Computed values

When interstitial O in wurtzite ZnO (charge +1, spin 1/2, about C1 symmetry, nucleus: Zn with 4 O at 1.92 to 2.10 Å, 2.1 Å from the atom with the most spin) is calculated with DD-PBE0 on HSE06 geometries (remark: the isotropic part lacks core polarization), the isotropic hyperfine coupling constant of ⁶⁷Zn is -10.6 MHz and the axial component (A∥ − A_iso)/2 of the ⁶⁷Zn hyperfine tensor is 2.75 MHz.